Calculated properties

Crystal  System  Functional  Remark  (-1/-2) charge transition level above the VBM of 4H-SiC [eV]
interstitial O near the interface of SiO2 with the polar 4H-SiC faces, (0001) and (000-1)  depth 4.9 Å into 4H-SiC measured from interface 2, the (000-1) C face of 4H-SiC facing SiO2, 1 C and 2 Si bonding partners at charge +2, 3 Si at charge -2  HISS  one site in one model; a metastable level in HSE06; the same calculation in HSE06 missed its lab check  2.47